Computed values

| Crystal | Symmetry | Method | ΔH<sub>f</sub> [eV atom⁻¹] |
|---|---|---|---|
| NiPt2Al4 | R-3m | DFT (r2SCAN) | -0.95 |